Task: estimate the r2SCAN result for a Cu-on-La substitution in hexagonal La2O3 (P-3m1, #164) (net spin 2 μB at charge +2 and 1 μB at charge +1) (remark: it has rearranged away from the named sites; the same atoms are lower as another defect; one charge would lose its carrier to a band; the host also self-traps holes; such energies were too low in their lab check).
Answer: vertical photoionisation energy for hole release from charge state +2 0.42 eV

Q: What does r2SCAN give for Tc on In's site in bixbyite In2O3 (Ia-3) (on the In site with 6 O neighbours at a mean 2.18 Å, net spin 2 μB at charge +2 and 3 μB at charge +1, in a metastable form at charge +2) (remark: the host also self-traps holes; such energies were too low in their lab check)?
A: The vertical photoionisation energy for hole release from charge state +2 is 1.22 eV.

Q: What does DD-r2SCAN give for a Cu-on-Si substitution in zincblende Si0.5Ge0.5 (F-43m, #216) (an ordered alloy, net spin 1 μB at charge -2 and 0 μB at charge -3) (remark: such values missed their lab check)?
A: The vertical photoionization energy for electron emission from charge state -3 is 0.17 eV and the vertical emission energy for recombination of a valence band hole with the defect in charge state -3 is 0.93 eV.

Task: estimate the r2SCAN result for Co on Ti's site in anatase TiO2 (I41/amd) (net spin 3 μB at charge 0 and 4 μB at charge -1, in a metastable form at charge 0) (remark: the same atoms are lower as another defect; a lower electronic state was found; the host also self-traps holes; such energies were too low in their lab check).
Answer: vertical photoionisation energy for hole release from charge state 0 1.86 eV